First-principles data

Cu2InGa4 [C2/m, #12]; optB88-vdW (remark: doubtful: it includes the strain energy of another functional's geometry); formation energy per atom: 0.10 eV per atom
CsRbZnFeH6 [P3m1]; DFT (LDA) (remark: doubtful: it includes the strain energy of another functional's geometry); formation energy per atom: -0.34 eV per atom